## TiVO4 (I-4m2), -1.5% biaxial strain in the (001) plane
LAK results
electronic DOS in a window of about ±0.2 eV centered on the Fermi energy: 0.565 states/eV per atom
DOS spin polarization near EF: 100 %
largest local spin magnetic moment μ_spin: 1.058 Bohr magnetons

## YFe₂C₂ (I4/mmm, #139)
WC results
electronic DOS in a window of about ±0.2 eV centered on the Fermi energy: 0.515 states/eV per atom

## TiNiSi4 (F222)
vdW-DF results
electronic DOS in a window of about ±0.2 eV centered on the Fermi energy: 0.590 states/eV per atom

## Ba₂IrO₄ (I4/mmm, #139), (001) biaxial strain, ε = +2%
DFT (LDA) results
electronic DOS in a window of about ±0.2 eV centered on the Fermi energy: 0.548 states/eV per atom
strain energy per atom: 10.95 meV atom⁻¹
average in-plane stress (tensile positive): 5.915 GPa

## Sn₂TiS₃Te₃ (P3m1, #156), using the Sn₂ZrS₃Te₃ cell parameters
rev-vdW-DF2 results
remark: doubtful
electronic DOS in a window of about ±0.2 eV centered on the Fermi energy: 0.413 states/eV per atom

## Mg₂B₃ (C2/m, #12)
rSCAN results
electronic DOS in a window of about ±0.2 eV centered on the Fermi energy: 0.397 states/eV per atom

## D022 vanadium trialuminide
r2SCAN-L results
electronic DOS in a window of about ±0.2 eV centered on the Fermi energy: 0.232 states/eV per atom
Fermi velocity averaged over the Fermi surface: 1.985 10⁵ m/s

## HfZrNiCo (F-43m)
DFT-r2SCAN results
remark: doubtful: a missing or small moment may come from starting with too little spin, or none
electronic DOS in a window of about ±0.2 eV centered on the Fermi energy: 0.953 states/eV per atom
Fermi velocity averaged over the Fermi surface: 3.670 10⁵ m/s
Voigt–Reuss–Hill shear modulus: 42.99 GPa
E_VRH: 118.4 GPa
elastic constant C11: 217.5 GPa
elastic constant C12: 133.0 GPa

## W₂Nb₂C₃ (C2/m, #12)
MVS results
electronic DOS in a window of about ±0.2 eV centered on the Fermi energy: 0.393 states/eV per atom

## UPdGa (P6̄2m, #189)
DFT-r2SCAN results
electronic DOS in a window of about ±0.2 eV centered on the Fermi energy: 1.157 states/eV per atom
DOS spin polarization near EF: 53.97 %
largest local spin magnetic moment μ_spin: 2.351 Bohr magnetons

## Rh5Ag3 (Pmm2)
DFT-PBEsol results
electronic DOS in a window of about ±0.2 eV centered on the Fermi energy: 1.405 states/eV per atom

## MgCuSTe (P4/mmm)
DFT-HSE06 results
electronic DOS in a window of about ±0.2 eV centered on the Fermi energy: 0.297 states/eV per atom
Fermi velocity averaged over the Fermi surface: 6.072 10⁵ m/s

## Nb3V (Cmcm)
BEEF-vdW results
electronic DOS in a window of about ±0.2 eV centered on the Fermi energy: 1.579 states/eV per atom

## W₃Nb (Cmcm, #63), using the Ta₃Nb cell parameters
DFT-PBEsol results
remark: doubtful
electronic DOS in a window of about ±0.2 eV centered on the Fermi energy: 0.374 states/eV per atom

## HfNiAgAl (F4̄3m, #216)
WC results
electronic DOS in a window of about ±0.2 eV centered on the Fermi energy: 0.495 states/eV per atom
Fermi velocity averaged over the Fermi surface: 3.136 10⁵ m/s

## Sr3N2 (P-3m1)
DFT-PBEsol results
electronic DOS in a window of about ±0.2 eV centered on the Fermi energy: 0.861 states/eV per atom

## HfZr₄CN₄ (R3m, #160), uniaxial [11̄00] strain of +0.5%
DFT-PBEsol results
electronic DOS in a window of about ±0.2 eV centered on the Fermi energy: 0.307 states/eV per atom
strain energy per atom: 0.302 meV atom⁻¹
axial stress under uniaxial loading (tensile positive): 1.843 GPa

## Au₂Cu (Cmcm, #63), (001) biaxial strain, ε = +2%
DFT-r2SCAN results
electronic DOS in a window of about ±0.2 eV centered on the Fermi energy: 0.273 states/eV per atom
strain energy per atom: 4.386 meV atom⁻¹
average in-plane stress (tensile positive): 2.362 GPa

## Ca₂NiAu₃Ga₄ (P4̄m2, #115), (100) biaxial strain, ε = +1.2%
DFT-HSE06 results
electronic DOS in a window of about ±0.2 eV centered on the Fermi energy: 0.364 states/eV per atom
average in-plane stress (tensile positive): 1.238 GPa

## WNb₂Cr₂N₅ (Imm2, #44)
DFT-HSE06 results
electronic DOS in a window of about ±0.2 eV centered on the Fermi energy: 0.231 states/eV per atom
DOS spin polarization near EF: -16.44 %
largest local spin magnetic moment μ_spin: 2.466 Bohr magnetons

## Y₄SnBiS₂ (P2/m, #10)
LDA (VWN) results
electronic DOS in a window of about ±0.2 eV centered on the Fermi energy: 0.387 states/eV per atom

## Zr₂Ag₂Mg₃Sn (Fmmm, #69)
DFT-PBEsol results
electronic DOS in a window of about ±0.2 eV centered on the Fermi energy: 0.614 states/eV per atom
Voigt–Reuss–Hill shear modulus: 35.99 GPa
E_VRH: 94.26 GPa
Poisson's ratio (Voigt–Reuss–Hill average): 0.309
longitudinal sound speed in the polycrystalline material: 4.602 km/s
transverse acoustic velocity vT in polycrystalline form: 2.417 km/s

## GdRu₂GeSi (I4mm, #107)
DFT-r2SCAN results
electronic DOS in a window of about ±0.2 eV centered on the Fermi energy: 0.473 states/eV per atom
DOS spin polarization near EF: -6.58 %
largest local spin magnetic moment μ_spin: 6.829 Bohr magnetons

## PtPd₂NiGe₄ (Pm, #6), uniaxial [001] strain of +1.5%
SOGGA results
electronic DOS in a window of about ±0.2 eV centered on the Fermi energy: 0.293 states/eV per atom
strain energy per atom: 1.199 meV atom⁻¹
axial stress under uniaxial loading (tensile positive): 1.815 GPa